We ran r2SCAN ΔSCF on HSE06 geometries on an N atom (bonded to 3 Si at 1.75 to 1.76 Å; 4.8 Å from the defect's centre; 5.0 Å into the amorphous Si3N4 from the other interface) at an N vacancy (charge -3; 6.2 Å into the amorphous Si3N4 from the interface) in a stack of SiO$_{2}$ on the Si$_{3}$N$_{4}$ substrate (remark: atoms' shifts narrowly missed their lab check; one small model of the interface; not converged with the cell's size) and found that its core-level N 1s binding-energy shift (relative to the same atom without the defect) is -1.34 eV.

We ran HSE06 ΔSCF on r2SCAN geometries on the V$_\text{P}$-N$_\text{P}$ complex in ZB indium phosphide (charge +1, atom: N with 4 In at 2.18 to 2.28 Å, part of the defect) (remark: such values missed their lab check; one k-point can split like atoms by about 0.3 eV) and found that its core-level N 1s binding-energy shift (relative to N on P's site at charge 0) is 0.38 eV.

When the V$_\text{N}$-Li$_\text{Ga}$ complex in wurtzite gallium nitride (P6$_{3}$mc, #186) (charge -1, atom: N with 3 Ga at 1.88 to 1.90 Å and 1 Li at 1.95 Å, 2.0 Å from the defect) is calculated with r2SCAN ΔSCF (remark: such values missed their lab check), the core-level N 1s binding-energy shift (relative to the perfect crystal) is -1.34 eV, the initial-state part of the N 1s shift (relative to the perfect crystal) is -1.42 eV and the final-state (screening) part of the N 1s shift (relative to the perfect crystal) is 0.08 eV.

We ran r2SCAN ΔSCF on r2SCAN+rVV10 geometries on an N atom (bonded to 2 C and Si) of intact adsorbed SiH3(NiPr2) on clean W(110) (adsorbate coverage of 0.88 per nm²) (remark: not checked against measurements; partly dissociated, with a bond stretched by over 18%; at best metastable, as a reacted form is lower) and found that its core-level N 1s binding-energy shift (relative to N bonded to 2 C and Si in gaseous SiH3(NiPr2), after adding the adsorbate-free surface's work function) is -0.73 eV, its initial-state part of the N 1s shift (relative to N bonded to 2 C and Si in gaseous SiH3(NiPr2), after adding the adsorbate-free surface's work function) is 1.29 eV and its final-state (screening) part of the N 1s shift (relative to N bonded to 2 C and Si in gaseous SiH3(NiPr2), after adding the adsorbate-free surface's work function) is -2.02 eV.

When an N atom (in C11H22HfN3; bonded to 2 C and Hf, and to Ru of the surface) of reacted HfCp(NMe2)3 (split into C11H22HfN3 (on Al and Ru) and H (on Ru)) on clean (110)-oriented RuAl surface (adsorbate coverage of 1.00 per nm²) is calculated with RPBE ΔSCF on r2SCAN+rVV10 geometries (remark: not checked against measurements; other products may be lower), the core-level N 1s binding-energy shift (relative to N bonded to 2 C and Hf in gaseous HfCp(NMe2)3, a mean over 3 such atoms, after adding the adsorbate-free surface's work function) is 0.06 eV.

We ran r2SCAN ΔSCF on r2SCAN+rVV10 geometries on an N atom (in C4H13N2OV; bonded to 2 C and V; one of 2 alike) of the adsorbed product of the step O-V(NMe2)3* + H2O → O-V(NMe2)2(OH)* + HNMe2 (earlier: V(NMe2)4 binds at O-H and loses NMe2 as HNMe2) on α-cristobalite SiO$_{2}$(101) slab with single (Q3) silanols at a coverage of 4.9 nm⁻² (adsorbate coverage of 0.61 per nm²) (remark: not checked against measurements; the product may have lower forms) and found that its core-level N 1s binding-energy shift (relative to N bonded to 3 H in gaseous NH3) is -1.44 eV, its initial-state part of the N 1s shift (relative to N bonded to 3 H in gaseous NH3) is 1.57 eV and its final-state (screening) part of the N 1s shift (relative to N bonded to 3 H in gaseous NH3) is -3.01 eV.

When an N atom (bonded to 4 Ga at 1.92 to 2.00 Å; 2.0 Å from the defect's centre; 1.5 Å into the GaN from the interface at the Ga face (0001) of GaN) at a Ga dangling bond (backed by three N) (charge 0; spin moment 1 μB; 0.8 Å into the GaN from the interface at the Ga face (0001) of GaN) in a stack of Al$_{2}$SiO$_{5}$-covered GaN(0001) is calculated with r2SCAN ΔSCF on HSE06 geometries (remark: atoms' shifts narrowly missed their lab check; one small model of the interface; the mean of any spin-split line), the core-level N 1s binding-energy shift (relative to the mean line inside the GaN without the defect) is 0.00 eV.

When an N atom (in NH2; bonded to 2 H, and to 2 Cu of the surface; one of 2 alike) of the adsorbed product of the step N2H4 → NH2* + NH2* (N2H4 dissociates at its N-N bond) on clean Cu(110) (adsorbate coverage of 0.93 per nm²) is calculated with r2SCAN ΔSCF on r2SCAN+rVV10 geometries (remark: not checked against measurements; the product may have lower forms), the core-level N 1s binding-energy shift (relative to N bonded to 2 H and N in gaseous N2H4, after adding the adsorbate-free surface's work function) is -3.81 eV, the initial-state part of the N 1s shift (relative to N bonded to 2 H and N in gaseous N2H4, after adding the adsorbate-free surface's work function) is 0.04 eV and the final-state (screening) part of the N 1s shift (relative to N bonded to 2 H and N in gaseous N2H4, after adding the adsorbate-free surface's work function) is -3.85 eV.

When the Sn$_\text{Ga}$-N$_\text{As}$ complex in zinc blende gallium arsenide (F$\bar{4}$3m, #216) (charge -1, atom: N with 3 Ga at 1.93 to 1.94 Å, part of the defect) is calculated with HSE06 ΔSCF on r2SCAN geometries (remark: such values missed their lab check; one k-point can split like atoms by about 0.3 eV), the core-level N 1s binding-energy shift (relative to N on As's site at charge 0) is -1.75 eV.

We ran PBEsol ΔSCF on r2SCAN+rVV10 geometries on an N atom (in C2H6N; bonded to 2 C, and to Ta of the surface) of reacted Sn(NMe2)4 (split into C6H18N3Sn (on Ta) and C2H6N (on Ta)) on clean c-TaN(100) with a distorted structure (adsorbate coverage of 0.65 per nm²) (remark: not checked against measurements; the thin slab distorts; the surface is metastable, as it has a lower form; the slab is probably too thin, so it may be 0.4 eV off; other products may be lower) and found that its core-level N 1s binding-energy shift (relative to N bonded to 2 C and Sn in gaseous Sn(NMe2)4, after adding the adsorbate-free surface's work function) is -1.72 eV.

We ran r2SCAN ΔSCF on r2SCAN+rVV10 geometries on an N atom (in C9H17N2Zr; bonded to 2 C and Zr; N-C 1.44 Å, N-Zr 2.08 Å) of the adsorbed product of the step O-H* + ZrCp(NMe2)3 → O-Zr(C5H5)(NMe2)2* + HNMe2 on hydroxylated m-HfO$_{2}$($\bar{1}$11) surface with terminal OH, bridging OH and H$_{2}$O coverages of 2.3, 2.3 and 2.3 nm⁻² (adsorbate coverage of 0.76 per nm²) (remark: not checked against measurements; the product may have lower forms) and found that its core-level N 1s binding-energy shift (relative to N bonded to 2 C and Zr in gaseous ZrCp(NMe2)3, a mean over 3 such atoms) is -0.51 eV, its initial-state part of the N 1s shift (relative to N bonded to 2 C and Zr in gaseous ZrCp(NMe2)3, a mean over 3 such atoms) is 0.38 eV and its final-state (screening) part of the N 1s shift (relative to N bonded to 2 C and Zr in gaseous ZrCp(NMe2)3, a mean over 3 such atoms) is -0.89 eV.

When an N atom (in C4H11N2Zr; bonded to 2 C and Zr, and to Zr of the surface) of the adsorbed product of the step O-Zr(NMe2)3* → O-Zr(NMe2)(NMeCH2)* + HNMe2 (earlier: Zr(NMe2)4 binds at O-H and loses NMe2 as HNMe2) on hydroxylated monoclinic ZrO$_{2}$($\bar{1}$11) surface (4.5 bridging OH/nm²) (adsorbate coverage of 0.75 per nm²) is calculated with HSE06 ΔSCF on r2SCAN+rVV10 geometries (remark: not checked against measurements; the product may have lower forms), the core-level N 1s binding-energy shift (relative to N bonded to 2 C and Zr in gaseous Zr(NMe2)4) is -0.19 eV.

When an N atom (bonded to 1 H at 1.00 Å and 3 Ga at 1.95 to 1.96 Å; bonded to the added H; 3.8 Å into the GaN from the interface at the N face (000-1) of GaN) at interstitial H (charge +1; 2.8 Å into the GaN from the interface at the N face (000-1) of GaN) in a stack of pseudomorphic Al$_{0.25}$Ga$_{0.75}$N/GaN(0001) is calculated with r2SCAN ΔSCF on HSE06 geometries (remark: atoms' shifts narrowly missed their lab check; one small model of the interface; the alloy is an ordered stand-in), the core-level N 1s binding-energy shift (relative to the same atom without the defect) is 1.25 eV.

We ran PBEsol ΔSCF on r2SCAN+rVV10 geometries on an N atom (in C4H10NSi; bonded to 2 C and Si) of reacted SiH3(NEt2) (split into C4H10NSi (on Rh) and 3 × H (on Rh)) on clean Rh(111) (adsorbate coverage of 1.01 per nm²) (remark: not checked against measurements; other products may be lower) and found that its core-level N 1s binding-energy shift (relative to N bonded to 2 C and Si in gaseous SiH3(NEt2), after adding the adsorbate-free surface's work function) is -0.65 eV.

We ran PBEsol ΔSCF on r2SCAN+rVV10 geometries on an N atom (in C16H40N4Ta, which has no bond to the surface; bonded to H, 2 C and Ta; donating an H bond to O) of reacted Ta(NtBu)(NEt2)3 (turned into C16H40N4Ta (with H from the slab, with no bond to the surface)) on β-Si3N4(0001) with 6.0 OH and 6.0 NH per nm² (coverage 0.67 per nm²) (remark: not checked against measurements; the surface is metastable, as it has a lower form; other products may be lower) and found that its core-level N 1s binding-energy shift (relative to N bonded to 2 C and Ta in gaseous Ta(NtBu)(NEt2)3) is 2.32 eV.

When an N atom (bonded to 2 C and Hf, and to Si of the surface; one of 2 alike) of intact adsorbed Hf(NEtMe)4 on bare NiSi(010), in the setting Pnma, whose b is the shortest axis (coverage 0.44 per nm²) is calculated with PBEsol ΔSCF on r2SCAN+rVV10 geometries (remark: not checked against measurements; the thin slab distorts; the surface is metastable, as it has a lower form), the core-level N 1s binding-energy shift (relative to N bonded to 2 C and Hf in gaseous Hf(NEtMe)4, after adding the adsorbate-free surface's work function) is 1.32 eV.

We ran r2SCAN ΔSCF on r2SCAN+rVV10 geometries on an N atom (in C7H12NOZr; bonded to 2 C and Zr) of the adsorbed product of the step O-Zr(C5H5)(NMe2)2* + H2O → O-Zr(C5H5)(NMe2)(OH)* + HNMe2 (earlier: ZrCp(NMe2)3 binds at O-H and loses NMe2 as HNMe2) on non-crystalline Ta$_{2}$O$_{5}$ carrying 4.7 OH per nm² of surface (adsorbate coverage of 0.79 per nm²) (remark: not checked against measurements; one small patch, and a learned potential made the glass; the surface is metastable, as it has a lower form; the product may have lower forms) and found that its core-level N 1s binding-energy shift (relative to N bonded to 2 C and Zr in gaseous ZrCp(NMe2)3, a mean over 3 such atoms) is -0.18 eV, its initial-state part of the N 1s shift (relative to N bonded to 2 C and Zr in gaseous ZrCp(NMe2)3, a mean over 3 such atoms) is 0.65 eV and its final-state (screening) part of the N 1s shift (relative to N bonded to 2 C and Zr in gaseous ZrCp(NMe2)3, a mean over 3 such atoms) is -0.83 eV.

When an N atom (bonded to 2 C and Ta; N-C 1.45 Å, N-Ta 2.08 Å) of intact adsorbed Ta(NMe2)5 on clean Ir(111) (adsorbate coverage of 0.98 per nm²) is calculated with r2SCAN ΔSCF on r2SCAN+rVV10 geometries (remark: not checked against measurements; partly dissociated, with a bond stretched by over 18%; the hole is probably overscreened in this small cell; a charge-transfer final state, so the main line may lie higher), the core-level N 1s binding-energy shift (relative to N bonded to 2 C and Ta in gaseous Ta(NMe2)5, a mean over 5 such atoms, after adding the adsorbate-free surface's work function) is 0.29 eV and the final-state (screening) part of the N 1s shift (relative to N bonded to 2 C and Ta in gaseous Ta(NMe2)5, a mean over 5 such atoms, after adding the adsorbate-free surface's work function) is -1.72 eV.

We ran HSE06 ΔSCF on r2SCAN geometries on the N$_\text{C}$-Al$_\text{C}$ complex in carbon (C) (Fd$\bar{3}$m, #227) (charge -2, atom: N with 2 C at 1.36 Å and 1 Al at 1.68 Å, part of the defect) (remark: such values missed their lab check; one k-point can split like atoms by about 0.3 eV) and found that its core-level N 1s binding-energy shift (relative to N on C's site at charge +1) is -8.56 eV.

We ran PBEsol ΔSCF on r2SCAN+rVV10 geometries on an N atom (bonded to 2 N, and to Ti of the surface) of intact adsorbed benzotriazole on pristine (101) facet of anatase TiO$_{2}$ (adsorbate coverage of 0.86 per nm²) (remark: not checked against measurements) and found that its core-level N 1s binding-energy shift (relative to N bonded to 2 N in gaseous benzotriazole) is -0.01 eV.

When an N atom (in C7H11NZr; bonded to 2 C and Zr; accepting an H bond from O) of the adsorbed product of the step O-H* + O-Zr(C5H5)(NMe2)2* → (O)2Zr(C5H5)(NMe2)* + HNMe2 (earlier: ZrCp(NMe2)3 binds at O-H and loses NMe2 as HNMe2) on (0001)-oriented α-Al$_{2}$O$_{3}$ with its surface hydroxylated to 15.3 bridging OH per nm² (adsorbate coverage of 0.73 per nm²) is calculated with PBEsol ΔSCF on r2SCAN+rVV10 geometries (remark: not checked against measurements; the product may have lower forms), the core-level N 1s binding-energy shift (relative to N bonded to 2 C and Zr in gaseous ZrCp(NMe2)3, a mean over 3 such atoms) is -1.29 eV.

When an N atom (bonded to 1 Si at 1.78 Å and 3 Ga at 1.89 to 1.99 Å; 1.9 Å from the defect's centre; 0.9 Å into the GaN from the interface) at a Ga dangling bond (backed by three N) (charge +1; 1.0 Å into the GaN from the interface) in a stack of SiO$_{2}$-covered GaN(1$\bar{1}$00) is calculated with PBEsol ΔSCF on HSE06 geometries (remark: atoms' shifts narrowly missed their lab check; one small model of the interface), the core-level N 1s binding-energy shift (relative to the same atom without the defect) is 1.02 eV, the initial-state part of the N 1s shift (relative to the same atom without the defect) is 1.13 eV and the final-state (screening) part of the N 1s shift (relative to the same atom without the defect) is -0.11 eV.

We ran HSE06 ΔSCF on r2SCAN geometries on the V$_\text{O}$-N$_\text{O}$ complex in rhombohedral lanthanum aluminate (R$\bar{3}$c, #167) (charge +3, atom: N with 1 O at 1.64 Å, 2 Al at 1.87 to 2.21 Å and 4 La at 2.61 to 3.00 Å, part of the defect) (remark: such values missed their lab check) and found that its core-level N 1s binding-energy shift (relative to N on O's site at charge -1) is 3.99 eV.

When an N atom (bonded to 2 C and Zr, and to Mo of the surface; one of 3 alike) of intact adsorbed Zr(NEtMe)4 on clean Mo(110) (adsorbate coverage of 0.65 per nm²) is calculated with RPBE ΔSCF on r2SCAN+rVV10 geometries (remark: not checked against measurements), the core-level N 1s binding-energy shift (relative to N bonded to 2 C and Zr in gaseous Zr(NEtMe)4, after adding the adsorbate-free surface's work function) is 0.42 eV.